Computed values

a-InGaZnO₄ model prepared by cooling at 3 K/ps, H atom (of a hydroxyl; nearest O at 0.972 and 2.20 Å; its O has Ga at 1.94 Å (which has 5 O), In at 2.29 Å (6 O), In at 2.62 Å (6 O)) at interstitial H (charge +1; as a hydroxyl; nearest metals Ga at 2.5 Å, In at 2.7 Å, Ga at 2.9 Å, In at 3.1 Å and Zn at 3.1 Å)
functional: HSE06 on r²SCAN geometries
remark: such values missed their lab check, which had only other elements; a learned potential made the glass
NQCC C_Q for ²H: 0.283 MHz
quadrupole asymmetry parameter η: 0.07

amorphous In-Ga-Zn oxide (In:Ga:Zn = 10:1:1), H atom (neighbours In at 1.89 Å (which has 4 O), In at 2.13 Å (5 O); nearest O at 2.48 and 2.48 Å) at an O vacancy holding one H (charge -1; as H on metal; the missing O was bonded to 3 In and 1 Ga; nearest metals In at 1.8 Å, Ga at 1.9 Å, In at 2.4 Å, In at 2.8 Å and In at 3.4 Å)
functional: LAK on r²SCAN geometries
remark: such values missed their lab check, which had only other elements; a learned potential made the glass; it may ionize in a larger cell; metals trap two of the electrons, and in HSE06 such forms are almost never as stable as charge +1
NQCC C_Q for ²H: 0.035 MHz
quadrupole asymmetry parameter η: 0.57